Calculated properties

crystal	space group	system	functional	remark	result	lab value
tin monosulfide	P212121, No. 19	(0 1 0) facet, 8.9 Å thick film	DFT (PBEsol)	-	valence band maximum below the vacuum level 4.72 eV	SnS (Pnma): ionisation energy = 4.71 eV (single crystal, 300 K, XPS)
AlRhCl6	-	two-dimensional structure	r2SCAN meta-GGA	-	unit-cell parameter a 5.977 Å; distance between the outermost atomic planes 2.643 Å	-
HfGe2BiO8	I-4m2, No. 119	-	r2SCAN meta-GGA	-	volume 12.4 Å^3/atom	-
Al3AgAsPTe2	I212121, No. 24	-	HSE06 hybrid DFT	-	calculated band gap Eg 1.37 eV	-
Zn3NiY	P21/m, No. 11	-	HISS	-	density of electronic states g(E) within roughly 0.2 eV on either side of the Fermi level 0.474 states/eV per atom	-
Zn3Se2Te	Cc, No. 9	As atom occupying a Te lattice site (As_Te), As doping level: 16.7%	HSE06 hybrid DFT	-	calculated widest band gap in the vicinity of the Fermi level 2.066 eV; calculated gap between the highest occupied and lowest unoccupied levels 0.000 eV	-
Ba6Ga5O	R-3c	neutral Ga vacancy (4-fold site), 24-atom cell, from the pure elements	r2SCAN+SOC	doubtful: it includes the strain energy of another functional's geometry	ΔEf 1.94 eV	-
Zn6S4SeTe	Cm, No. 8	neutral Te antisite on the Zn site (Te_Zn) (site 4 of 6), pure-element reservoirs, 36-atom supercell	DFT (PBEsol)	-	ΔEf 3.79 eV	-
NiMn5S8	I-4m2, No. 119	-	HSE06 hybrid DFT	-	largest local spin magnetic moment μ_spin 4.038 μB	-
CaMn2Sb2	P-3m1	(11-20) surface, 6.3 Å film	DFT-LDA	not the ground state	net magnetization 1.19 μ_B/atom	-
Mg4PdBi	C2/c	neutral Bi vacancy, 24-atom cell	SG4	-	density of electronic states g(E) within roughly 0.4 eV on either side of the Fermi level 0.371 states/eV per atom	-
MoIr3	P63/mmc	Ni substituting for Ir, 1 in 18	SevenNet-0 (machine-learned potential)	-	substitution energy E_sub 0.51 eV	-
Ca2Rh4NiB4	Fmmm	Cu substituting for Rh (site 1 of 2), 1 in 12	DFT (PBEsol)	-	density of electronic states g(E) within roughly 0.4 eV on either side of the Fermi level 0.224 states/eV per atom	-
CuPdSr2As4	Amm2, No. 38	(0 1 0) facet, 11.0 Å thick film	DFT (PBEsol)	-	specific surface energy 0.90 J/m2	-
Pt4RhTa5	P4/mmm, No. 123	(1 1 0) facet, 7.9 Å thick film	DFT (PBEsol)	-	specific surface energy 2.90 J/m2	-
TlSr2NaCl6	R3, No. 146	-	HSE06 hybrid DFT	-	calculated widest band gap in the vicinity of the Fermi level 5.438 eV; calculated gap between the highest occupied and lowest unoccupied levels 5.438 eV	-